compound	space group	theory	result
MgRuPtAl	F-43m	DFT-r2SCAN	average volume of magnesium atoms by Bader partitioning 4.7 Å3; average volume of ruthenium atoms by Bader partitioning 21.3 Å3; average volume of platinum atoms by Bader partitioning 25.0 Å3; average volume of aluminum atoms by Bader partitioning 5.5 Å3
Ti5IrGa2	I4/mmm	DFT-r2SCAN	average volume of titanium atoms by Bader partitioning 11.5 Å3; average volume of iridium atoms by Bader partitioning 26.8 Å3; average volume of gallium atoms by Bader partitioning 19.7 Å3